Calculated properties

| Formula | Case | Method | Remark | Result |
|---|---|---|---|---|
| O vacancy near the interface of SiO2 on the polar faces of 4H-SiC | 5.2 Å into the amorphous SiO2 from interface 1, the Si face, (0001), of 4H-SiC against SiO2, total charge 0, reaction: Si-Si + a free H atom → Si• + H-Si, or a bridge of H | HISS | one path at one site in one model; more than one step, with one saddle converged; not checked against measurements | reverse energy barrier 2.22 eV |
| O vacancy in the near-interface region of crystalline monoclinic HfO2(001) on amorphous SiO2 | 0.5 Å into the monoclinic HfO2 from interface 2, total charge 0, reaction: the O vacancy + H2 → 2 H on its cations | r2SCAN+rVV10 | one path at one site in one model; not checked against measurements | reverse energy barrier 2.51 eV |
| a Ge dangling bond (backed by three Ge) near the interface of GeO2 on Ge(001) | 1.5 Å into the Ge from interface 2, total charge 0, reaction: Ge-H + H2O → Ge-OH + H2 | r2SCAN+rVV10 | one path at one site in one model; the products have a lower arrangement; not checked against measurements | reverse energy barrier 1.50 eV; energy change of the reaction (products minus reactants) 0.35 eV |
| hydroxylated anatase-phase TiO2 (001), terminal OH site density 4.7 per nm² | reaction O-H* + Sn(NMe2)4 → O-Sn(NMe2)3* + HNMe2 (first ligand exchange), lateral cell area of 1.28 nm² | RPBE//r2SCAN+rVV10 | r2SCAN+rVV10 missed its lab check on barriers; a barrierless path may exist; a higher saddle may lie on the way; other bonds change too; the saddle covers only a later part of the step; the saddle covers only part of the step | reverse reaction barrier relative to the adsorbed product state 0.08 eV |